DFT results

Q: What does RPBE give for trigonal GaIn2Pd2(01-11) surface (space group P-3m1)?
A: The E_ad of H using RPBE is 0.19 eV.

Task: estimate the RPBE result for La3Pd4 (space group R-3).
Answer: E_ad of H using RPBE -0.355 eV

Q: What does RPBE give for orthorhombic Ti2HfO(021) surface (space group Cmmm)?
A: The E_ad of H using RPBE is -1.05 eV.

Q: What does RPBE give for monoclinic ZrSc2(100) surface (space group C2/m)?
A: The E_ad of H using RPBE is -0.742 eV.

Q: What does RPBE give for the (101) surface of L10 FePd (space group P4/mmm)?
A: The E_ad of H using RPBE is -0.27 eV, the E_ad of S using RPBE is -1.595 eV and the ΔE_H* − ΔE_S* (RPBE) is 1.32 eV.

Task: estimate the RPBE result for rhombohedral Zr5As2Te4(0001) surface (space group R-3m).
Answer: E_ad of H using RPBE 0.89 eV, DFT-RPBE OH adsorption energy 1.79 eV and difference in adsorption energy (H minus OH) calculated with the RPBE functional -0.89 eV

Q: What does RPBE give for the (102) surface of PrAgSb2 (space group P4/nmm)?
A: The E_ad of H using RPBE is 0.04 eV.

Task: estimate the RPBE result for orthorhombic PtEr(210) surface (space group Pnma).
Answer: E_ad of H using RPBE -0.33 eV, E_ad of S using RPBE -1.81 eV and ΔE_H* − ΔE_S* (RPBE) 1.48 eV

Task: estimate the RPBE result for the (112) surface of TaGa3 (space group I4/mmm) (slab: large).
Answer: E_ad of H using RPBE -0.34 eV

Task: estimate the RPBE result for orthorhombic In3Ba7O2(010) surface (space group Cmmm).
Answer: E_ad of H using RPBE -0.58 eV

Task: estimate the RPBE result for orthorhombic AlHf3C(011) surface (space group Cmcm) (slab: large).
Answer: E_ad of H using RPBE -0.925 eV

Q: What does RPBE give for orthorhombic IrZrSi(112) surface (space group Pnma) (slab: large)?
A: The E_ad of H using RPBE is -0.774 eV.

Task: estimate the RPBE result for the (0001) surface of Ta3AlB8 (space group P6/mmm).
Answer: E_ad of H using RPBE -0.27 eV

Task: estimate the RPBE result for the (110) surface of Sc2FeIr5B2 (space group P4/mbm).
Answer: E_ad of H using RPBE -0.70 eV, E_ad of S using RPBE -2.314 eV and ΔE_H* − ΔE_S* (RPBE) 1.61 eV

Q: What does RPBE give for orthorhombic Ni2Hf2Mg3(010) surface (space group Cmmm)?
A: The E_ad of H using RPBE is -0.29 eV.

Q: What does RPBE give for the (111) surface of ScNi4Au (space group F-43m)?
A: The E_ad of H using RPBE is -0.62 eV, the E_ad of O using RPBE is -0.42 eV and the ΔE_H* − ΔE_O* (RPBE) is -0.20 eV.

Task: estimate the RPBE result for orthorhombic Ga4NiCa(010) surface (space group Cmcm).
Answer: E_ad of H using RPBE 0.07 eV

Q: What does RPBE give for the (010) surface of Fe2Al3Si3 (space group P21/c)?
A: The E_ad of H using RPBE is -0.23 eV, the DFT-RPBE CH3 adsorption energy is 0.54 eV and the difference in adsorption energy (H minus CH3) calculated with the RPBE functional is -0.77 eV.

Task: estimate the RPBE result for tetragonal Co4Fe(310) surface (space group I4/m).
Answer: E_ad of H using RPBE -0.43 eV, DFT-RPBE OH adsorption energy -0.45 eV and difference in adsorption energy (H minus OH) calculated with the RPBE functional 0.02 eV

Q: What does RPBE give for CoNi2O4 spinel(100) surface (space group Fd-3m)?
A: The E_ad of H using RPBE is -0.83 eV.

Q: What does RPBE give for orthorhombic Ga3Fe13(100) surface (space group Amm2)?
A: The E_ad of H using RPBE is -0.64 eV, the E_ad of S using RPBE is -1.77 eV and the ΔE_H* − ΔE_S* (RPBE) is 1.13 eV.

Q: What does RPBE give for the (0001) surface of W6Fe7 (space group R-3m)?
A: The E_ad of H using RPBE is -0.774 eV.

Task: estimate the RPBE result for the (10-11) surface of AlB2-type MnB2 (space group P6/mmm).
Answer: E_ad of H using RPBE -0.24 eV, E_ad of N using RPBE 0.03 eV and ΔE_H* − ΔE_N* (RPBE) -0.272 eV

Q: What does RPBE give for hexagonal ZnSrOSe(10-10) surface (space group P6_3mc)?
A: The E_ad of H using RPBE is 0.55 eV.

Task: estimate the RPBE result for hexagonal Sn3AlZr5(10-10) surface (space group P6_3/mcm).
Answer: E_ad of H using RPBE -0.90 eV

Task: estimate the RPBE result for hexagonal SnNi2(11-20) surface (space group P6_3/mmc).
Answer: E_ad of H using RPBE -0.52 eV, E_ad of S using RPBE -1.333 eV and ΔE_H* − ΔE_S* (RPBE) 0.81 eV

Task: estimate the RPBE result for ε-Fe2N-type tungsten semicarbide(11-21) surface.
Answer: E_ad of H using RPBE -0.86 eV, DFT-RPBE OH adsorption energy -1.45 eV and difference in adsorption energy (H minus OH) calculated with the RPBE functional 0.59 eV

Task: estimate the RPBE result for the (10-10) surface of Cu3Sn (space group P63/mmc).
Answer: E_ad of H using RPBE -0.12 eV

Q: What does RPBE give for tetragonal Ni2Mn(116) surface (space group I4_1/amd)?
A: The E_ad of H using RPBE is -0.48 eV, the E_ad of N using RPBE is -0.52 eV and the ΔE_H* − ΔE_N* (RPBE) is 0.04 eV.

Q: What does RPBE give for CsCl-type iron rhodium(110) surface?
A: The E_ad of H using RPBE is -0.39 eV, the DFT-RPBE OH adsorption energy is -0.20 eV and the difference in adsorption energy (H minus OH) calculated with the RPBE functional is -0.20 eV.

Q: What does RPBE give for tetragonal Bi2PtCa(101) surface (space group P4/nmm)?
A: The E_ad of H using RPBE is -0.122 eV, the DFT-RPBE CO adsorption energy is -0.87 eV and the difference in adsorption energy (H minus CO) calculated with the RPBE functional is 0.75 eV.

Q: What does RPBE give for tetragonal dimanganese boride(211) surface?
A: The E_ad of H using RPBE is -0.64 eV, the DFT-RPBE OH adsorption energy is -0.67 eV and the difference in adsorption energy (H minus OH) calculated with the RPBE functional is 0.03 eV.